Calculated properties

Al4NPAs2 in Amm2, #38 was studied in HSE, where its formation energy equals -0.59 eV/atom.